Calculated properties

The (100) surface of YRhAu2 in I-4m2 (12.5 Å film) was studied in LDA, where its electron work function equals 4.19 eV.
Within HSE06, a neutral tellurium vacancy in a sheet of NbMo$_{2}$Se$_{4}$Te$_{2}$ (27-atom supercell) is found to have an electron work function of 5.41 eV.
Within SG4, ThCuAsO (100) in P4/nmm (film 5.9 angstroms in thickness) is found to have an electron work function of 3.23 eV.
Cu$_{2}$P (100) in P4/nmm (film 10.9 angstroms in thickness) was studied in r2SCAN, where its electron work function equals 5.07 eV.
Within LDA, ScTe (11-20) in P6$_{3}$/mmc (film 10.2 angstroms in thickness) is found to have an electron work function of 3.65 eV.
A (110) film of CaSc4Pd5 (about 9 Å thick (on the ordered crystal's own axes), with Sr for the outermost Ca) was studied in r2SCAN, where its electron work function equals 3.20 eV.
Within PBEsol, Pd$_{3}$Se (100) in Cmcm (film 7.7 angstroms in thickness) is found to have an electron work function of 4.39 eV.
La$_{4}$Zn$_{3}$Ga (11-20) in R-3m (film 7.8 angstroms in thickness) was studied in PBEsol (remark: doubtful: the cell's symmetry or starting geometry may have kept it from a lower structure), where its electron work function equals 3.17 eV.
Within r²SCAN+SOC, Au$_{3}$Ag$_{2}$In (100) in Pmmn (film 4.8 angstroms in thickness) is found to have an electron work function of 4.62 eV.
As substituting for Se in a sheet of ScSbSeTe2 (1 in 4) was studied in N12 (remark: doubtful), where its electron work function equals 4.72 eV.
Within HSE06, an indium dopant on a titanium site in a sheet of TiPtSe$_{4}$ (1-in-6 replacement) is found to have an electron work function of 5.89 eV.
The (10-10) surface of Cu3Zn in P63/mmc (8.8 Å film) was studied in r2SCAN, where its electron work function equals 4.67 eV.